Simulation summary

| Crystal | Space group | System | Theory | Remark | Result |
|---|---|---|---|---|---|
| amorphous 2:3:1 indium-gallium-zinc oxide | - | O atom (bonded to 3 Ga; 2.81 Å from the defect) at an O vacancy holding one H (charge +1; as H on metal; the missing O was bonded to 2 In and 2 Ga; nearest metals Ga at 1.9 Å, Ga at 2.2 Å, In at 2.4 Å, In at 2.4 Å and Zn at 3.5 Å) | LAK on r2SCAN geometries | such values missed their lab check; a learned potential made the glass; the sign means little, as η is near 1 | nuclear quadrupole coupling constant C_Q of ¹⁷O 4.30 MHz |
| HfSiO4 | I41/amd | Zr migration by the interstitial mechanism, path: the lowest for long-range travel along one line, charge +2 | hybrid DFT (HSE06) | not checked against measurements | lowest principal value of the elastic dipole difference, saddle point minus orientation-averaged ground state (positive = expansive) -5.9 eV; intermediate principal component of the activation elastic dipole, saddle point minus orientation-averaged ground state (positive if it expands the crystal) 2.4 eV; largest principal value of the saddle-point elastic dipole tensor relative to the orientationally averaged ground-state dipole tensor (positive for lattice expansion) 9.6 eV |
| twofold-coordinated N with a dangling bond (bonded to two Si) near Si3N4/GaN interfaces on polar GaN faces | - | GaN(000-1)/a-Si3N4, N face, interface 2, distance 1.8 Å into a-Si3N4 | TASK | one site in one model; shallow levels aren't counted | energetically favoured charge state with EF at the top of the GaN valence band 0.00 e; thermodynamically stable charge state at EF = E_CBM in GaN -1 e |
| clean Al(111) | - | Cl atom (bonded to Si; one of 4 alike) of intact adsorbed Si2Cl6, adsorbed at an areal density of 0.91/nm² | RPBE ΔSCF on r2SCAN+rVV10 geometries | not checked against measurements; partly dissociated, with a bond stretched by over 18%; at best metastable, as a reacted form is lower; a charge-transfer final state, so the main line may lie higher | ΔBE(Cl 2p3/2) vs. Cl bonded to Si in Si2Cl6(g) (adsorbate-free surface work function Φ added) -2.47 eV |
| reaction Al(CH3CH(CH2)CH3)2* + CuCl* → Al(CH3CH(CH2)CH3)2Cl* + Cu* on Al/Cu-terminated θ-CuAl2(101) | - | - | harmonic transition-state theory on rev-vdW-DF2 | this method missed its lab check on barriers; the saddle is only one stage's, and another may be higher; DFT didn't follow the whole path | log10 of the forward rate coefficient in s⁻¹ per surface site at 200 °C, for unit coverages of the reactants 11.4; log10 of the forward rate coefficient in s⁻¹ per surface site at 300 °C, for unit coverages of the reactants 11.4; log10 of the forward rate coefficient in s⁻¹ per surface site at 400 °C, for unit coverages of the reactants 11.5; log10 of the reverse rate constant in s⁻¹ at 300 °C, per site at unit coverages 10.3 |
| amorphous oxide of Ga and Zn in the atomic ratio 1:5 | - | Zn atom (bonded to 4 O; 3.93 Å from the defect) at interstitial H (charge +1; as a hydroxyl; nearest metals Zn at 2.4 Å, Zn at 2.5 Å, Zn at 2.6 Å, Zn at 2.8 Å and Zn at 2.8 Å) | HSE06 on r2SCAN geometries | such values missed their lab check; a learned potential made the glass | ⁶⁷Zn quadrupolar coupling constant C_Q 22.9 MHz |
| c-In2O3 | - | Ga(In)–Mo(In), charge +2, spin 1/2, on the In site with 6 O at a mean 2.19 Å and the In site with 6 O at a mean 2.19 Å, about C1 symmetry, nucleus: In with 6 O at 2.11 to 2.30 Å, 3.37 Å from the atom with the most spin | PBEsol on HSE06 geometries | the isotropic part lacks core polarization | indium-115 isotropic HFC constant 338 MHz; ¹¹⁵In anisotropic HF coupling A_aniso (A∥ = A_iso + 2A_aniso) 5.08 MHz |
| ReF6 + HCOOH → Re(HCOO)F5 + HF (gas-phase protonolysis) | - | - | PW6B95-D3(BJ)//ωB97X-D3(BJ) | the same calculation in ωB97M-V missed its lab check on transition metals' reaction enthalpies; strong spin-orbit coupling is left out | ΔrH(298 K) 21.5 kJ/mol |